Simulation summary

Crystal & Space group & System & Functional & Remark & Result & expt. \\
\hline
MnP-type NiSi & - & (100) slab, t_film = 7.8 Å & LDA & - & electronic density of states near the Fermi level (within about 0.2 eV) 0.567 states/eV per atom & - \\
willemite-II N4Si3 & I-43d, No. 220 & S substitutional on N, site fraction 1/16 & r2SCAN+D4 & - & calculated maximum gap around the Fermi energy 3.479 eV; calculated energy gap between occupied and unoccupied states 0.000 eV & undoped N4Si3 (amorphous): band gap = 5.0 eV (stoichiometric) \\
GeNi & - & (001) slab, roughly 9 Å in thickness, outermost Ge sites occupied by Si & PBEsol & - & electron work function 4.4 eV & - \\
Bi2S3Sb2Se3 & Cm, No. 8 & two-dimensional (2D) nanosheet, 2L & PBE+D4 & doubtful & E_vac − E_CBM 5.4 eV & - \\